Computed values

[RPBE//r²SCAN+rVV10] F-covered monoclinic HfO₂(-111), 18.3 F atoms/nm², reaction Hf* + 4 F* + 2 H2(g) → Hf vacancy + HfH2F2(g) + 2 HF(g) at a top Hf atom (originally bonded to 6 F; already out on the surface, 6.3 Å from its lattice site), with surface reconstruction, 1.31 nm² surface cell (remark: r2SCAN+rVV10 missed its lab check on which materials etch; the surface has many rebuilt forms, and lower ones may exist; the surface is metastable, as it has a lower form): overall reaction energy, normalized per atom removed = 5.07 eV
[PBEsol on HSE06 geometries] monoclinic HfO2 [P21/c], Mg on Hf's site next to Y on Hf's site, charge 0, spin 1/2, about C1 symmetry, nucleus: Hf with 7 O at 2.05 to 2.29 Å, 2.29 Å from the atom with the most spin: spin density integrated over the atom's Voronoi cell = -0.004 electrons
[RPBE on r²SCAN geometries] Al1 C1 V2 [#194], diffusion of interstitial Cr: local magnetic moment on Cr in the transition state = 0.52 μ_B
[rev-vdW-DF2] a-InGaZnO₄ surface at a coverage of 6.9 OH/nm², band of the Si-Cl stretch of Cl bonded to Si (mixed with the Si-Si stretch of Si bonded to three Cl and Si; the higher in wavenumber of 2 such; one mode per cell) at the reacting site after the step O-H* + O-Si(SiCl3)Cl2* → (O)2Si(SiCl3)Cl* + HCl (earlier: Si2Cl6 binds at O-H and loses Cl as HCl; SiCl3 = trichlorosilyl), cell area 1.2 nm² (remark: one small patch, and a learned potential made the glass; the product may have lower forms): mean length of the bonds involved in the stretch = 2.057 Å
[r²SCAN molecular dynamics] Si(111) with an on-top H monolayer (one per top Si) in which Br replaces H at an areal density of 2.6 nm⁻², recoil ejection of SiBr from the surface, individual trajectory after a 18.73 eV surface-normal kick toward the vacuum on SiBr as a whole, linked to the slab by 3 Si–Si bonds, its Si located 2.25 Å below the uppermost atom, 1.15 nm² cell at 0 K: upward displacement of the SiBr after 73.88 fs = 3.54 Å, upward displacement of the SiBr after 86.32 fs = 4.03 Å, upward displacement of the SiBr after 99.38 fs = 4.54 Å
[detailed balance with unit sticking on r²SCAN+rVV10//rev-vdW-DF2] HI on aluminum-terminated D0₂₃-structured ZrAl₃(110) (remark: the same calculation in rev-vdW-DF2 missed its lab check on binding energies; some starts fell apart, so it may be short-lived): log₁₀ of the desorption rate coefficient in s⁻¹ at 200 °C = 11.0, log₁₀ of the desorption rate coefficient in s⁻¹ at 300 °C = 11.6, log₁₀ of the desorption rate coefficient in s⁻¹ at 400 °C = 12.0
[PBE0-D3(BJ)//ωB97X-D3(BJ)] the gas-phase ligand exchange Hf(N(CH3)2)3Cp + AlCl3 → Hf(N(CH3)2)2CpCl + Al(N(CH3)2)Cl2 (remark: not checked against measurements): 298 K reaction enthalpy = -65.1 kJ/mol
[r2SCAN] alpha-quartz SiO₂, Cu interstitial paired with a C substitutional on O, overall spin moment 1 μB when the defect charge is +2, 2 μB when it is +1 (remark: may be a broken-symmetry spin state; the spin is unsure; one vibration describes it poorly; such barriers missed their lab check, and real ones can be far lower): classical hole-capture energy barrier from the crossing of the configuration-coordinate curves, initial charge +1 = 0.13 eV, Marcus hole-capture barrier, q = +1 = 0.12 eV
[r2SCAN] B1 MgO, Co substitutional on Mg, total magnetization (μB): 0 for q = +1, 1 for q = 0, metastable minimum for q = 0 (remark: the spin is unsure; a lower electronic state was found; such energies were too low in their lab check): Eem for electron capture at q = +1 (vertical, if radiative) = 2.03 eV, vertical optical transition energy for electron ionization at q = 0 = 4.95 eV, vertical PL energy, valence band hole captured by the defect at q = 0 = 0.74 eV, vertical optical ionization energy, hole to the valence band, initial charge state +1 = 3.66 eV
[PBEsol on HSE06 geometries] α-Al2O3 [R-3c], C on Al's site next to Ga on Al's site, charge +2, spin 1/2, about C1 symmetry, nucleus: Ga with 5 O at 1.81 to 2.12 Å, part of the defect, 4.26 Å from the atom with the most spin (remark: the isotropic part lacks core polarization): isotropic hyperfine parameter a(⁶⁹Ga) = -7.32 MHz, axial hyperfine coupling constant b of ⁶⁹Ga (with A∥ = a + 2b) = 1.09 MHz
[B3LYP-D4/C-PCM with no outer waters] [Zr(C₆H₅O)(OH)₃(H₂O)₂]⁰(aq), distorted octahedral, singlet, ligand bound by 1 phenolic O; ligand, in any protonation state: phenolate: r(O–H) for the most positive H = 0.970 Å, zero-point energy = 466.2 kJ/mol, ligancy of Zr = 6
[r2SCAN] Ni2 Si1 [#62], S interstitial, at 1 bar S₂, assuming no compound formation (remark: not checked against measurements; the small cell strains the interstitial, raising its energy): base-10 logarithm of the solid solubility of sulfur at 100 °C in atoms per matrix atom = -57.8, base-10 logarithm of the solid solubility of sulfur at 400 °C in atoms per matrix atom = -34.4, base-10 logarithm of the solid solubility of sulfur at 800 °C in atoms per matrix atom = -23.4
[r2SCAN] amorphous multicomponent oxide with In, Ga and Zn cations in a mole ratio of 1:3:2, O atom (of a hydroxyl; neighbours Ga at 1.88 Å (which has 5 O), Zn at 1.96 Å (4 O); H at 1.002 Å; 1.0 Å from the defect) at interstitial H (charge +1; as a hydroxyl; nearest metals Zn at 2.3 Å, Ga at 2.3 Å, Zn at 2.8 Å, Ga at 2.9 Å and Ga at 3.0 Å) (remark: such values missed their lab check; a learned potential made the glass; includes a lasting rearrangement of the glass; the sign means little, as η is near 1): ¹⁷O quadrupole coupling C_Q (eQV_zz/h) = 5.36 MHz, η (EFG) = 0.79
[r2SCAN] C1 Si1 [#216], compression ∥ [100], all other σij = 0: compressive true stress σ_true at 12% compressive strain = 32.7 GPa, compressive true stress σ_true at 14% compressive strain = 36.5 GPa, compressive true stress σ_true at 16% compressive strain = 40.1 GPa, compressive true stress σ_true at 18% compressive strain = 43.6 GPa, compressive true stress σ_true at 20% compressive strain = 47.2 GPa, compressive true stress σ_true at 22% compressive strain = 50.8 GPa
[ωB97M-V//r²SCAN+rVV10] (110) ZnF₂, ligand transfer F* + GeCl4 → Cl* + GeFCl3, which hands Cl to a top Zn atom (originally bonded to 5 F), 1.65 nm² surface cell (remark: r2SCAN+rVV10 missed its lab check on barriers): activation energy Ea, referenced to the adsorbed state = 0.56 eV, TS energy relative to separated reactants = -0.24 eV, activation energy of the reverse reaction, measured from the adsorbed products = 0.33 eV
[r2SCAN] Rh interstitial in a-Ta₃₆Si₁₄N₅₀, initially placed in the largest voids and relaxed, averaged over sites (remark: this method missed its lab check; a learned potential made the glass; the glass settled further at some sites; an estimate, as the glass settled further at some sites; single hops understate the barrier to diffusion): solution energy at the saddle point of the lowest-barrier hop, relative to bulk Rh = 1.35 eV
[r²SCAN+rVV10] pristine Ge(001)(2×1), band of the Ge-P stretch of PH2 bonded to Ge (one mode per cell) at the reacting site after the step PH3(g) → PH2* + H* (at the two atoms of one dimer (bare Ge and bare Ge)), cell area 2.6 nm² (remark: the product may have lower forms): mean length of the bonds involved in the stretch = 2.341 Å, Cartesian IFC between the bonded atoms in the bond direction = 8.3 eV/Å²
[r²SCAN with a full core hole] amorphous multicomponent oxide with In, Ga and Zn cations in a mole ratio of 2:3:1, O atom (neighbours Ga at 1.85 Å (which has 4 O), Ga at 1.86 Å (4 O), Zn at 2.01 Å (4 O)), defect-free quenched configuration #5, spectral broadening 1 eV, measured ZnO peak used as the energy calibration standard (remark: not checked against measurements; a learned potential made the glass): X-ray absorption cross-section σ at O K-edge peak 1 of 2 = 1.00 Mb, peak absorption cross section at the oxygen K edge (2nd peak out of 2) = 1.00 Mb
[r²SCAN with HSE06 band edges] ordered Mg₀.₅Zn₀.₅O [#26], F substitutional on O, chemically ordered alloy, host site 2a with 2 Mg/2 Zn coordination, d_avg = 1.98 Å (remark: this method missed its lab check): highest stable charge q = 1 e, lowest value of q among the stable charge states = 0.00 e
[transition-state theory on r²SCAN+rVV10 with PBEsol's prefactor] single Mn adatom at an A step (with a square microfacet) of Hf(0001) (remark: this method missed its lab check on barriers; the search for paths was incomplete; a saddle lies slightly off the traced path; functionals disagree on its spin; the slab's magnetism may be an artefact; the prefactor is assumed, and may be tenfold off): step-edge exchange rate per path for adatom descent at 25 °C = 2.8e-06 s⁻¹, step-edge exchange rate per path for adatom descent at 100 °C = 0.010 s⁻¹, step-edge exchange rate per path for adatom descent at 250 °C = 120 s⁻¹, step-edge exchange rate per path for adatom descent at 400 °C = 22000 s⁻¹
[harmonic transition-state theory on rev-vdW-DF2] step H₂O* + I* → HI* + OH* on tetragonal MoSi₂(110) terminated by Mo/Si (remark: this method missed its lab check on barriers): log10 of the forward rate constant in s⁻¹ at 200 °C, per site at unit coverages = 3.5, log10 of the forward rate constant in s⁻¹ at 300 °C, per site at unit coverages = 4.9, log10 of the forward rate constant in s⁻¹ at 400 °C, per site at unit coverages = 5.8, log10 of the backward rate constant in site⁻¹ s⁻¹ at 300 °C and unit coverages = 11.8
[LAK on r²SCAN geometries] amorphous multicomponent oxide with In, Ga and Zn cations in a mole ratio of 1:3:6, O atom (bonded to 2 Ga and 1 Zn; 2.84 Å from the defect) at interstitial H (charge -1; as H on metal; nearest metals Zn at 1.6 Å, In at 2.2 Å, Zn at 2.6 Å, Ga at 2.7 Å and Ga at 3.1 Å) (remark: such values missed their lab check; a learned potential made the glass; usually not the lowest form at this charge; includes a lasting rearrangement of the glass): ¹⁷O quadrupole coupling C_Q (eQV_zz/h) = 5.35 MHz
[r2SCAN] rutile GeO2 [P42/mnm], Au on Ge's site, net spin 1 μB at charge 0 and 2 μB at charge -1 (remark: this method missed its lab check): (0/1-) charge transition level above the VBM = 1.91 eV, (0/1-) charge transition level below the CBM = 0.59 eV
[r2SCAN] Ga-Zn-O in the amorphous phase (Ga:Zn at. ratio 1:1), Zn atom (bonded to 5 O; 3.46 Å from the defect) at an O vacancy holding one H (charge -1; as H on metal; the missing O was bonded to 2 Ga and 1 Zn; nearest metals Zn at 1.7 Å, Ga at 1.7 Å, Ga at 2.1 Å, Zn at 3.4 Å and Ga at 3.5 Å) (remark: not checked against measurements; a learned potential made the glass; metals trap two of the electrons; without the cell's charged background, about 0.2 eV higher per unit of positive charge; with the core hole its sign may differ): initial-state zinc 1s core-electron binding energy minus its mean value in the film without defects = -0.86 eV, initial-state contribution to the Zn 1s binding energy shift, referenced to the same atom with no defect present = -0.01 eV